{"formula": "hydroxylated monoclinic ZrO2 (-111) surface with a bridging OH density of 4.5 nm⁻²", "case": "H2 adsorbed on a full inhibitor layer of butylphosphonic acid (bound by BuPO3H2 + OH* → PC4H10O3* + H2O; 4.5 per nm²), 1.33 nm² of surface per supercell", "xc": "r2SCAN+rVV10", "remark": "this method missed its lab check on layers' densities and losses; the reference surface relaxed to a lower form", "energy of molecular adsorption, with negative values meaning bound [eV]": -0.06}
{"formula": "amorphous Si3N4 surface with 4.3 NH2 nm⁻² and 4.3 NH nm⁻²", "case": "bis(ethylcyclopentadienyl)ruthenium adsorbed on a full inhibitor layer of methanesulfonic acid (bound by MeSO3H + NH2* → CH3SO3* + NH3; 3.4 per nm²), less one molecule per cell,, 1.16 nm² of surface per supercell", "xc": "optB88-vdW//r2SCAN+rVV10", "remark": "not checked against measurements; one patch of a glass that a learned potential made; the slab has a lower form", "energy of molecular adsorption, with negative values meaning bound [eV]": -1.13}
{"formula": "amorphous SiO2 with 4.1 OH per nm²", "case": "bis(acetylacetonato)dicarbonylruthenium adsorbed on a full inhibitor layer of acetic acid (bound by AcOH + OH* → C2H3O2* + H2O; 3.4 per nm²), less one molecule per cell,, 1.45 nm² cell", "xc": "ωB97M-V//r2SCAN+rVV10", "remark": "not checked against measurements; one patch of a glass that a learned potential made; the slab has a lower form", "energy of molecular adsorption, with negative values meaning bound [eV]": -1.07}
{"formula": "bare (100) face of TiN", "case": "1,3-diisopropylimidazol-2-ylidene adsorbed, 1.16 nm² of surface per supercell", "xc": "r2SCAN+rVV10", "remark": "not checked against measurements; crowded by its periodic images", "energy of molecular adsorption, with negative values meaning bound [eV]": -1.78}